crystal; space group; case; method; remark; substitution energy E_sub [eV]
Mo2S3Se; P-6m2; Re substituting for Mo (site 1 of 3), 1 in 12; GGA-PBEsol; doubtful: it includes the strain energy of another functional's geometry; 1.55